First-principles data

rhombohedral BiAlO₃ (space group R3c, no. 161), vanadium incorporated on the Al sublattice, doped with 12.5% vanadium by N12 → theoretical widest gap near the Fermi level 2.125 eV, theoretical gap between filled and empty levels 0.000 eV